First-principles data

PdCuO2 (R-3m) / AM05 / DOS within ~0.4 eV of E_F 0.747 states/eV per atom
GaY2Te (C2/c, No. 15), point defect Si_Ga, 1 of 10 replaced / r2SCAN+SOC / DOS within ~0.4 eV of E_F 0.531 states/eV per atom